- MgZnO2 (Pmc21) with Ce replacing 12.5% of the Zn atoms, i.e. 2.6×10²¹ Ce atoms per cm³, ordered alloy, periodic array of neutral dopants, at the undoped r2SCAN lattice, no spin-orbit coupling: LAK on r2SCAN geometries (remark: not checked against measurements) energy shift of the top of the valence band on doping, with the cores of the host atoms lined up -0.125 eV, valence-band-edge spectral weight after doping 84 %, cerium character of the valence band edge 0.2 %, minority-minus-majority spin splitting of the valence band maximum (VBM) 0.004 eV, CBM energy of the doped crystal relative to the pristine CBM, after alignment at the host cores 0.121 eV, spectral weight P_Km(k) of the conduction band edge state 83 %
- InP (space group F-43m), ordered substitutional alloy with Sb occupying 1/8 of the P sites, neutral In8P7Sb cell of symmetry F-43m, in shear on (111) along [11-2], other stresses relaxed: r²SCAN In-Sb bond length (most elongated bond of this type) under a shear strain of 17.5% 2.749 angstrom, In-Sb bond length (most elongated bond of this type) under a shear strain of 21% 2.760 angstrom, In-Sb bond length (most elongated bond of this type) under a shear strain of 24.5% 2.772 angstrom, In-Sb bond length (most elongated bond of this type) under a shear strain of 28% 2.787 angstrom, In-Sb bond length (most elongated bond of this type) under a shear strain of 29.8% 2.796 angstrom, In-Sb bond length (most elongated bond of this type) under a shear strain of 31.5% 2.812 angstrom
- α-quartz SiO2 (space group P3221), S-Ge pair (S_O–Ge_Si), charge +1, spin 1/2, about C1 symmetry, nucleus: O with 2 Si at 1.58 to 1.63 Å, 3.0 Å from the atom with the most spin: r2SCAN on HSE06 geometries (remark: in a test radical the isotropic part was over 25% off the all-electron value) isotropic part of the ¹⁷O hyperfine tensor -4.13 MHz, anisotropic ¹⁷O hyperfine coupling constant b (A∥ = a + 2b) -6.91 MHz
- amorphous InGaZnO4 (cooled at 3 K/ps), Zn atom (with a share of the trapped electrons; neighbours O at 1.98, 2.01 and 2.08 Å; nearest metal Ga at 2.50 Å; 1.42 Å from the defect) at an O vacancy with one H 2.4 Å away (charge -1; as H on metal; the missing O was bonded to 2 Ga and 1 Zn; the metals nearest to the vacant site are Zn at 1.4 Å, Ga at 1.4 Å, Ga at 2.0 Å, Zn at 3.4 Å and Zn at 3.7 Å): r2SCAN ΔSCF (remark: not checked against measurements; a learned potential made the glass; it may ionize in a larger cell; metals trap two of the electrons, and in HSE06 such forms are almost never as stable as charge +1; without the cell's charged background, about 0.2 eV higher per unit of positive charge) core-electron binding energy shift ΔCEBE of Zn 2p from the Zn mean in the defect-free film -0.35 eV
- ferroelectric orthorhombic (Pca2_1) Hf0.5Zr0.5O2 with 3.12% uncompensated oxygen vacancies (per O site), (001) film at -2% biaxial strain, one quasi-random Hf16Zr16O62 cell, uniform polarization reversal through the tetragonal structure: HSE06 on r2SCAN+rVV10 geometries (remark: not checked against measurements) switching barrier E_b 58.6 meV per formula unit
- wurtzite AlN, vacancy-B pair (Va_N–B_Al), charge 0, spin 1/2, about Cs symmetry, nucleus: Al with 3 N at 1.89 to 1.90 Å, 3.36 Å from the atom with the most spin: PBEsol on HSE06 geometries (remark: the isotropic part lacks core polarization) isotropic component of the aluminum-27 hyperfine interaction 46.9 MHz, axial part b of the aluminum-27 hyperfine interaction (A∥ = A_iso + 2b) 4.86 MHz
- amorphous In-Zn-O with In:Zn = 1:5, Zn atom (bonded to 4 O at 1.94 to 2.07 Å), defect-free, quenched sample 5: r²SCAN (remark: such values missed their lab check; a learned potential made the glass) ⁶⁷Zn quadrupolar coupling constant C_Q 14.7 MHz, quadrupolar asymmetry parameter η_Q 0.69
- rutile GeO2 (space group P42/mnm), interstitial Pt, in the lowest form on its migration path: PBEsol (remark: not checked against measurements) lowest diagonal component of the elastic dipole tensor in its principal axes, for charge state +2 and a Fermi level at the valence band edge (positive if it swells the crystal) 29.7 eV, elastic dipole tensor, middle principal component, q = +2, E_F at VBM, positive if the defect expands the lattice 33.4 eV, elastic dipole tensor, max. principal value (q = +2, E_F at VBM, > 0 for expansion) 43.3 eV
- CdMg3Te4 (space group P-43m), substitutional Mo on the Cd site, an ordered alloy: DD-RSH-CAM maximum stable charge state, q_max 2 e, lower end of the stable charge-state range -1 e
- amorphous In-Zn oxide (In:Zn = 2:1), In atom (bonded to 6 O; 3.96 Å from the defect) at an O vacancy (charge +2; the missing O was bonded to 4 In; nearest metals In at 2.4 Å, In at 2.5 Å, In at 2.5 Å, In at 2.7 Å and Zn at 3.5 Å): r²SCAN (remark: such values missed their lab check, which had only other elements; a learned potential made the glass) ¹¹⁵In quadrupole coupling C_Q (eQV_zz/h) 94 MHz, quadrupolar asymmetry parameter η_Q 0.59
- gas-phase protolysis Hf(N(CH3)2)4 + CH3CH(CH3)OH → Hf(CH3CH(CH3)O)(N(CH3)2)3 + HN(CH3)2: transition-state theory with Eckart tunneling on ωB97M-V//ωB97X-D3(BJ) (remark: this method missed its lab check on rates; overstated, as the saddle lies below the reactants) log10 of the high-pressure-limit rate constant (cm³ molecule⁻¹ s⁻¹) at 100 °C -10.1, log10 of the high-pressure-limit rate constant (cm³ molecule⁻¹ s⁻¹) at 200 °C -11.3, log10 of the high-pressure-limit rate constant (cm³ molecule⁻¹ s⁻¹) at 300 °C -12.2, log10 of the high-pressure-limit rate constant (cm³ molecule⁻¹ s⁻¹) at 400 °C -12.8
- amorphous In-Ga-Zn oxide (In:Ga:Zn = 1:1:4), O atom (bonded to 2 In and 2 Zn at 1.97 to 2.27 Å), defect-free, quenched sample 6: HSE06 on r2SCAN geometries (remark: such values missed their lab check; a learned potential made the glass) C_Q(¹⁷O) -2.41 MHz